{"formula": "wurtzite AlN:Zr with 6.25% cation-site substitution and 2.08% of cation sites vacant for charge compensation", "case": "(0001) film at +3% biaxial strain, one quasi-random Al44Zr3N48 cell, uniform polarization reversal through the layered hexagonal structure", "xc": "r2SCAN+rVV10", "anion switching displacement relative to the cations (mean) [Å]": 0.987, "anion effective charge Z_eff averaged over its displacement [e]": -3.06}
{"formula": "polar orthorhombic (Pca21) Hf0.5Zr0.5O2 with Sc on 12.5% of the cation sites and compensating vacancies on 3.12% of the O sites", "case": "(111) film at 0% biaxial strain, one quasi-random Hf14Zr14Sc4O62 cell, uniform polarization reversal with the polar and spacer layers swapping roles", "xc": "r2SCAN+rVV10", "anion switching displacement relative to the cations (mean) [Å]": 0.448, "anion effective charge Z_eff averaged over its displacement [e]": -1.96}
{"formula": "polar o-phase (Pca21) HfO₂ containing uncompensated O vacancies at a site concentration of 3.12%", "case": "(001) film at -2% biaxial strain, Hf32O62 cell, uniform polarization reversal through the tetragonal structure", "xc": "r2SCAN+rVV10", "anion switching displacement relative to the cations (mean) [Å]": 0.625, "anion effective charge Z_eff averaged over its displacement [e]": -2.01}
{"formula": "polar orthorhombic Hf₀.₅Zr₀.₅O₂ (No. 29) with 3.12% of the anions replaced by N and 1.56% of the O sites vacant to balance charge", "case": "(111) film at 0% biaxial strain, one quasi-random Hf16Zr16O61N2 cell, uniform polarization reversal with oxygen crossing the cation planes, through Pbcm", "xc": "r2SCAN+rVV10", "anion switching displacement relative to the cations (mean) [Å]": 0.709, "anion effective charge Z_eff averaged over its displacement [e]": -2.02}
{"formula": "non-centrosymmetric orthorhombic HfO₂ (Pca2_1) with a cation-site Y fraction of 12.5%, a compensating O-site vacancy fraction of 3.12% and dopant clustering on adjacent sites", "case": "stress-free, Hf28Y4O62 cell, uniform polarization reversal with the polar and spacer layers swapping roles", "xc": "r2SCAN+rVV10", "anion switching displacement relative to the cations (mean) [Å]": 0.471, "anion effective charge Z_eff averaged over its displacement [e]": -1.97}
{"formula": "polar orthorhombic (Pca21) HfO2 with Sr on 6.25% of the cation sites and Mo on 6.25% of the cation sites", "case": "stress-free, one quasi-random Hf28Sr2Mo2O64 cell, uniform polarization reversal with the polar and spacer layers swapping roles", "xc": "r2SCAN+rVV10", "anion switching displacement relative to the cations (mean) [Å]": 0.561, "anion effective charge Z_eff averaged over its displacement [e]": -1.97}
{"formula": "Ca-Hf co-doped wurtzite GaN with 8.33% Ca and 8.33% Hf on the cation sites", "case": "(0001) film at 0% biaxial strain, one quasi-random Ga40Ca4Hf4N48 cell, uniform polarization reversal through the layered hexagonal structure", "xc": "r2SCAN+rVV10", "anion switching displacement relative to the cations (mean) [Å]": 1.238, "anion effective charge Z_eff averaged over its displacement [e]": -3.00}
{"formula": "polar orthorhombic (Pca21) Hf0.5Zr0.5O2", "case": "(011) film at +1% biaxial strain, one quasi-random Hf16Zr16O64 cell, uniform polarization reversal with the polar and spacer layers swapping roles", "xc": "r2SCAN+rVV10", "anion switching displacement relative to the cations (mean) [Å]": 0.559, "anion effective charge Z_eff averaged over its displacement [e]": -1.94}
{"formula": "polar orthorhombic (Pca21) ZrO2 with Sc on 12.5% of the cation sites and compensating vacancies on 3.12% of the O sites", "case": "(111) film at 0% biaxial strain, one quasi-random Zr28Sc4O62 cell, uniform polarization reversal with oxygen crossing the cation planes, through Pbcm", "xc": "r2SCAN+rVV10", "remark": "the polar phase is strongly distorted", "anion switching displacement relative to the cations (mean) [Å]": 0.818, "anion effective charge Z_eff averaged over its displacement [e]": -2.00}
{"formula": "Pca21-phase Hf₀.₅Zr₀.₅O₂ with magnesium on 3.12% of its cation sites, 1.56% of its O sites vacant to compensate and a further 1.56% vacant without compensation", "case": "stress-free, one quasi-random Zr16Hf15MgO62 cell, uniform polarization reversal through the tetragonal structure", "xc": "r2SCAN+rVV10", "anion switching displacement relative to the cations (mean) [Å]": 0.545, "anion effective charge Z_eff averaged over its displacement [e]": -1.97}
{"formula": "La-doped polar orthorhombic ZrO₂ (Pca2₁) with La on 6.25% of cation sites and charge-compensating vacancies on 1.56% of O sites", "case": "(111) film at -1% biaxial strain, one quasi-random Zr30La2O63 cell, uniform polarization reversal with oxygen crossing the cation planes, through Pbcm", "xc": "r2SCAN+rVV10", "anion switching displacement relative to the cations (mean) [Å]": 0.688, "anion effective charge Z_eff averaged over its displacement [e]": -2.02}
{"formula": "polar orthorhombic (Pca21) Hf0.5Zr0.5O2 with La on 12.5% of the cation sites and Mo on 6.25% of the cation sites", "case": "stress-free, one quasi-random Hf13Zr13La4Mo2O64 cell, uniform polarization reversal through the tetragonal structure", "xc": "r2SCAN+rVV10", "anion switching displacement relative to the cations (mean) [Å]": 0.452, "anion effective charge Z_eff averaged over its displacement [e]": -1.95}